DFT results

Crystal & Theory & Remark & Result \\
\hline
1L-scandium oxybromide/1L-tungsten diselenide & r²SCAN+rVV10 with HSE06 band edges & - & electron barrier from the lower sheet into the upper 0.214 eV \\
hexagonal hafnium diboride (10-11)/fcc copper(110) interface & r²SCAN+rVV10 & - & work of separation 3.39 J/m²; shortest distance across 2.03 Å; contact potential -0.200 eV \\
Rh2Ge/gallium arsenide (001) metal-semiconductor junction & r²SCAN with HSE06 band edges & this method failed a lab check: a barrier's change between two contacts on one III–V crystal; this method failed a lab check: a barrier's change between two nitrides or other such compounds on Si or Ge & electron barrier 0.687 eV; hole barrier 0.539 eV \\
tetragonal ditantalum silicide (101)/tetragonal potassium tetrafluoroaluminate (001) interface & r²SCAN+rVV10 & this method failed a lab check: work of separation & work of separation 0.309 J/m² \\